At the GGA-PBE level, Hf₂ZrTi₂N₅ (C2/m, #12) shows a D(E) averaged from about 0.4 eV below to about 0.4 eV above EF of 0.389 states/eV per atom.

At the r2SCAN+D3(BJ) level, a neutral missing Pt atom (site 1 of 3) in ZrPt₃Si₄ (Pm, #6) (32 atoms/cell) shows a D(E) averaged from about 0.4 eV below to about 0.4 eV above EF of 0.346 states/eV per atom.

According to r²SCAN, a neutral missing Mg atom (8-fold site) in Mg₅Hg₃ (P6₃/mcm, #193) (32 atoms/cell) has a D(E) averaged from about 0.4 eV below to about 0.4 eV above EF of 0.326 states/eV per atom.

At the rev-vdW-DF2 level, InPb (I4̄m2, #119) shows a D(E) averaged from about 0.4 eV below to about 0.4 eV above EF of 0.552 states/eV per atom.

According to vdW-DF-cx, Ag (Fm-3m) (remark: doubtful) has a D(E) averaged from about 0.4 eV below to about 0.4 eV above EF of 0.283 states/eV per atom.

According to WC, a Li-for-Zn substitution in β′-CuZn (25% Li substitution) has a D(E) averaged from about 0.4 eV below to about 0.4 eV above EF of 0.268 states/eV per atom.

At the r²SCAN level, C14 HfAl2 (P63/mmc) shows a D(E) averaged from about 0.4 eV below to about 0.4 eV above EF of 0.319 states/eV per atom.

According to GGA-PBEsol, CoCu₅ (P3̄m1, #164) has a D(E) averaged from about 0.4 eV below to about 0.4 eV above EF of 0.534 states/eV per atom, a spin polarization around the Fermi energy of -40.41 % and a largest local magnetic moment (spin contribution) of 1.607 Bohr magnetons.

According to optB88-vdW, SnSi2Ge3 (P3m1) has a D(E) averaged from about 0.4 eV below to about 0.4 eV above EF of 0.083 states/eV per atom.

According to GGA-PBEsol, an Ag-for-Hg substitution in CsCl-type LiHg (Pm3̄m, #221) (site fraction 1/16) has a D(E) averaged from about 0.4 eV below to about 0.4 eV above EF of 0.297 states/eV per atom.

At the GGA-PBEsol level, TaMoN₂ (P6₃/mmc, #194) (remark: doubtful: the cell's symmetry or starting geometry may have kept it from a lower structure) shows a D(E) averaged from about 0.4 eV below to about 0.4 eV above EF of 0.274 states/eV per atom.

According to GGA-PBEsol, Ga₂AlBN₂As₂ (Pm, #6) has a D(E) averaged from about 0.4 eV below to about 0.4 eV above EF of 0.101 states/eV per atom and a GaAlNAs–GaBNAs mixing energy (P3m1 endmembers as reference) of 46.41 meV/atom.

At the LAK level, NiPdMn₂ (I4/mmm, #139) (remark: not the ground state) shows a D(E) averaged from about 0.4 eV below to about 0.4 eV above EF of 0.283 states/eV per atom, a spin polarization around the Fermi energy of -12.79 % and a largest local magnetic moment (spin contribution) of 3.930 Bohr magnetons.

At the PBE+D3(BJ) level, AgSe (F4̄3m, #216) shows a D(E) averaged from about 0.4 eV below to about 0.4 eV above EF of 0.822 states/eV per atom.

According to GGA-PBEsol, a Pd-for-Ni substitution in NiRu₃Al₄ (Im3̄m, #229) (site fraction 1/4) (remark: doubtful) has a D(E) averaged from about 0.4 eV below to about 0.4 eV above EF of 0.526 states/eV per atom.

According to DFT-LDA, Ga₃AsSb₂ (P3m1, #156) (+3% biaxial epitaxial strain on (0001), i.e. {111} referred to the cubic parent cell) (remark: doubtful) has a D(E) averaged from about 0.4 eV below to about 0.4 eV above EF of 0.062 states/eV per atom.